DFT results

| compound | symmetry | case | functional | remark | isotropic ⁹¹Zr HFCC [MHz] |
|---|---|---|---|---|---|
| monoclinic ZrO2 | P21/c | F on O's site next to a vacancy of O, charge 0, spin 1/2, on the O site with 4 Zr at a mean 2.21 Å and the O site with 3 Zr at a mean 2.09 Å, about C1 symmetry, nucleus: Zr with 7 O at 2.04 to 2.29 Å, 5.81 Å from the atom with the most spin | PBEsol on HSE06 geometries | hardly checked against measurements for such a metal; much of the isotropic part may be the PAW potential's error; the isotropic part is numerically unsure by about 3 MHz; the orbital term is left out, and may be large; the isotropic part lacks core polarization | -10.0 |
| HfZrO4 | Pc | Cu on Hf's site, polar orthorhombic phase, Hf and Zr in alternate (001) planes, charge +1, spin 2, about C1 symmetry, nucleus: Zr with 7 O at 2.04 to 2.30 Å, 3.62 Å from the atom with the most spin | PBEsol on HSE06 geometries | hardly checked against measurements for such a metal; this charge is never the stable one; a lower, rearranged state exists; not a gapped ground state in this method; the isotropic part is numerically unsure by about 3 MHz; the isotropic part lacks core polarization | -2.70 |